Computed values

Compound, Symmetry, System, Theory, Result
monoclinic ordered AlP0.875Sb0.125, "Cm, No. 8", -, PET-OMat-S (machine-learned potential), isotropic shear modulus μ (Hill approximation) 42.03 GPa; aggregate Young's modulus Y (VRH) 106.3 GPa
trigonal Mo5HfCN5, "P3m1, No. 156", under biaxial strain of -2.25% in the (0001) plane, DFT-PBE, a 2.838 Å; length of lattice vector c 17.39 Å; density ρ 10.14 g/cc; average distance from each atom to its closest neighbor 2.170 Å; minimum first-shell distance around Mo 2.157 Å; maximum first-shell bond length around molybdenum 2.201 Å